Computed values

We ran DFT-PBEsol on a 2-atom Pt cluster on bare β-Si3N4(0001) (lowest form found, unreacted with the surface) (remark: the same calculation in r2SCAN+rVV10 missed its lab check; the program warned about an electronic state; a cluster changed between flat and heaped in this method; the surface is metastable, as it has a lower form) and found that its per-atom atomisation energy of the adsorbed cluster into gas-phase atoms, leaving the clean slab is 6.18 eV.